Simulation summary

HSE06 gives Ge on Ta's site in amorphous Ta2O5 (mean over sites) (remark: this method failed its lab check; a learned potential made the glass) an effective correlation energy U_eff at q = -2 of -1.70 eV. r2SCAN predicts that amorphous (SnO2)0.45(ZnO)0.23(GeO2)0.21(SiO2)0.11 (remark: a learned potential made the glass) has a low-frequency dielectric constant of 11.678. r²SCAN+rVV10 predicts that amorphous Hf71La23Al6 oxynitride with 36% N (remark: a learned potential made the glass) has a mean Z*_Al of 2.85 e, a mean Z*_Hf of 4.68 e, a mean Z*_La of 4.27 e, a mean Z*_N of -3.22 e and a mean Z*_O of -2.65 e. r²SCAN+rVV10 predicts that amorphous (HfO2)0.798(Ta2O5)0.067(Al2O3)0.056(ZrO2)0.079 (remark: a learned potential made the glass) has a density of 8.544 g/cm^3, a tensile modulus of 142.249 GPa, a mean cationic coordination number ⟨CN⟩ of 6.240, a bond length (mean) of 2.072 Å and a ΔEf of -3.583 eV atom⁻¹. r²SCAN+rVV10 gives amorphous Sn38In35Si27 oxide (remark: a learned potential made the glass) a harmonic phonon specific heat at 100 K of 0.174 J g⁻¹ K⁻¹, a harmonic phonon specific heat at 150 K of 0.258 J g⁻¹ K⁻¹, a harmonic phonon specific heat at 200 K of 0.324 J g⁻¹ K⁻¹, a harmonic phonon specific heat at 250 K of 0.375 J g⁻¹ K⁻¹, a harmonic phonon specific heat at 300 K of 0.414 J g⁻¹ K⁻¹ and a harmonic phonon specific heat at 400 K of 0.467 J g⁻¹ K⁻¹. r²SCAN+rVV10 predicts that amorphous Ga71Mg29 oxide (remark: a learned potential made the glass) has a 300 K min. thermal conductivity (Cahill-Pohl) of 1.1 W/mK, a Cahill-Pohl minimum thermal conductivity at high temperature of 1.3 W/mK, a longitudinal wave velocity of 5.87 km s⁻¹ and a transverse sound speed cT of 3.13 km s⁻¹. r²SCAN+rVV10 predicts that amorphous (ZnO)0.597(MgO)0.298(Al2O3)0.105 (remark: a learned potential made the glass; this method failed its lab check; its conductivities tend to be low) has an Allen–Feldman κ at 100 K of 0.464 W/mK, an Allen–Feldman κ at 150 K of 0.635 W/mK, an Allen–Feldman κ at 200 K of 0.754 W/mK, an Allen–Feldman κ at 250 K of 0.836 W/mK, an Allen–Feldman κ at 400 K of 0.963 W/mK and an Allen–Feldman κ at 500 K of 1.00 W/mK. r²SCAN with HSE06's shift predicts that amorphous Ge27Sb38S35 (at.%) (remark: a learned potential made the glass; this method failed a lab check: Tauc gap, between like materials) has a calculated Tauc-plot optical bandgap of 0.526 eV.